First-principles data

Calculations on Ba8Pt3As (P-3m1) with PBEsol yield a computed band gap of 0.00 eV.
With r²SCAN+rVV10, we obtain for Rb2HfI6 (I4/m) a computed band gap of 2.55 eV.
Calculations on BiCd2O2(AsO4) (Cmc21) with r2SCAN yield a computed band gap of 2.83 eV.
Calculations on LiCuTeBr6 (R3) with r²SCAN+D4 yield a computed band gap of 1.66 eV.
With HSE06, we obtain for SrHgCl4 (I41/a) a computed band gap of 4.16 eV.
Calculations on Os2O5Cl2 (I4/mmm) with r2SCAN yield a computed band gap of 0.00 eV.
Calculations on cubic barium thorate with HSE06 yield a computed band gap of 4.62 eV.
With HSE06, we obtain for TaOBr2 (C2/m) a computed band gap of 1.78 eV.